DFT results

- CoPdB2 [Pmc21]: SevenNet-l3i5 (machine-learned potential) bulk modulus 224 GPa
- Br2 Ge1 Se1 Sr4 [P2/m]: PBEsol energy of formation -1.57 eV per atom
- Pb1 S6 Sn1 Sr4 [C2/m]: r2SCAN median energy of the optical transitions 4.934 eV
- Cl4 Sb4 Se3 Te1 [P3m1], (0001) in-plane biaxial strain of -2.4%: HSE06+D3 strain normal to the (0001) plane 2.029 %
- F6 Mn2 Pb1 [P-31m]: HSE06 lattice constant a 5.612 Å, lattice constant c 5.202 Å, density 5.044 g/cm³, mean distance to the nearest neighbour 2.168 Å
- Al1 Ga1 S2 Se1 [Cmc21], (010) in-plane biaxial strain of -0.8%: rev-vdW-DF2 hole mass (harmonic mean over directions) 0.823 m_e, energy relative to the unstrained cell 1.424 meV/atom, mean in-plane stress, positive in tension -1.290 GPa
- C2 Ge1 Mn4 Sc2 Si1 [Amm2], sheared by +6.75% between the [100] and [001] axes: PBEsol net moment 0.44 μB per atom
- C2 Ca1 O6 Sn1 [R-3]: SevenNet-l3i5 (machine-learned potential) (remark: without LO-TO splitting) top optical phonon 1360 cm⁻¹
- ordered Mg0.5Zn0.5Se [P-6m2], ε = +3% along [0001], all other strain components zero: LDA (remark: without LO-TO splitting) top optical phonon 329 cm⁻¹
- Fe2Pd3 [Cmcm], spins parallel: LDA volume 13.1 Å³ per atom
- Fe2 Mn1 Ni5 [Cmmm]: r2SCAN-L net moment 1.46 μB per atom
- Al2SeS [P2/m]: PBEsol shear modulus (Hill average) 13.55 GPa, Young's modulus (Hill average) 35.28 GPa, Poisson's ratio (Hill average) 0.302, longitudinal speed of sound in a polycrystal 4.137 km/s, transverse speed of sound in a polycrystal 2.201 km/s